PtNb3Ta4 (P4/mmm)
functional: DFT (r2SCAN)
enthalpy of formation: -0.25 eV per atom

In4PdCa (Cmcm)
functional: r2SCAN+rVV10
enthalpy of formation: -0.53 eV per atom

NiSc3C4 (Immm)
functional: DFT (r2SCAN)
enthalpy of formation: -0.54 eV per atom

InGa3As4 (P-43m)
functional: r2SCAN+rVV10
enthalpy of formation: -0.40 eV per atom

CaHfIr2 (P4/mmm)
functional: DFT-PBEsol
enthalpy of formation: -0.65 eV per atom

FeMnSi (P3m1)
functional: DFT (r2SCAN)
enthalpy of formation: -0.21 eV per atom

ordered Sr2Mg0.125Zn0.875P2 (P1)
functional: HSEsol
enthalpy of formation: -1.07 eV per atom

VSe5 (Cmcm)
functional: r2SCAN+rVV10
enthalpy of formation: -0.42 eV per atom